Computed values

When TaSiSb [P4/nmm] is calculated with r2SCAN+SOC, the N(E) within ~0.2 eV of EF is 0.192 states/eV per atom.

When Mg2ScSn [P4/mmm] (+1.2% biaxial strain in the (001) plane) is calculated with PBEsol, the N(E) within ~0.2 eV of EF is 0.385 states/eV per atom, the average vF is 6.273 10⁵ m/s, the total energy per atom referenced to zero strain is 2.726 meV per atom and the direction-averaged in-plane stress σip (positive for tension) is 1.647 GPa.

We ran HISS on TiHf2NbC4 [Pmm2] and found that its N(E) within ~0.2 eV of EF is 0.153 states/eV per atom.

We ran optB88-vdW on Ta2Hf5 [I4/mmm] and found that its N(E) within ~0.2 eV of EF is 1.493 states/eV per atom.

We ran r2SCAN+rVV10 on ordered Zr0.5Hf0.5S1.5Te0.5 [P3m1] (+1% biaxial strain in the (0001) plane, other dimensions held) and found that its N(E) within ~0.2 eV of EF is 0.200 states/eV per atom, its total energy per atom referenced to zero strain is 2.190 meV per atom and its direction-averaged in-plane stress σip (positive for tension) is 1.434 GPa.

When Ti2MoAu [Fm-3m] is calculated with LDA, the N(E) within ~0.2 eV of EF is 0.945 states/eV per atom and the average vF is 3.241 10⁵ m/s.

When Ge3S3Se2Te [P3m1] (on the lattice of Hf3S3Se2Te) is calculated with LDA, the N(E) within ~0.2 eV of EF is 0.461 states/eV per atom.

When cobalt monosilicide (CoSi) [Pnma] (-1.2% biaxial strain in the (001) plane) is calculated with SCAN, the N(E) within ~0.2 eV of EF is 0.439 states/eV per atom.

When Mo2ZrCN2 [P3m1] is calculated with LDA (VWN), the N(E) within ~0.2 eV of EF is 0.506 states/eV per atom.

We ran vdW-DF-cx on Y3ScIr4 [P4/mmm] and found that its N(E) within ~0.2 eV of EF is 0.329 states/eV per atom.

When LaYSiSe [R3m] (on the lattice of LaYGeSe) is calculated with LAK, the N(E) within ~0.2 eV of EF is 0.145 states/eV per atom.

We ran GW (G0W0@PBE) on TiTaMnIr [F-43m] and found that its N(E) within ~0.2 eV of EF is 0.967 states/eV per atom and its electron spin polarization in an energy window around EF is 17.71 %.